Within r2SCAN, Li2InAlF6 (Imm2) is found to have an Al–F nearest-neighbor distance of 1.81 Å, a Li–F nearest-neighbor distance of 1.82 Å and an In–F nearest-neighbor distance of 2.73 Å. monoclinic calcium tantalum tungsten oxide Ca2TaWO6 (#11) was studied in r²SCAN+U, where its Ta–O nearest-neighbor distance equals 1.97 Å, its W–O nearest-neighbor distance equals 2.07 Å and its Ca–O nearest-neighbor distance equals 2.26 Å. Within r2SCAN, Na4CuAuP2 (C2/m) is found to have a Cu–P nearest-neighbor distance of 2.23 Å, an Au–P nearest-neighbor distance of 2.40 Å and a Na–P nearest-neighbor distance of 2.94 Å. tetragonal Ca-Ga-Sn compound Ca3GaSn12 (#123) was studied in r2SCAN, where its Ga–Sn nearest-neighbor distance equals 3.29 Å, its minimum Sn–Sn interatomic distance equals 3.29 Å and its Ca–Sn nearest-neighbor distance equals 3.33 Å.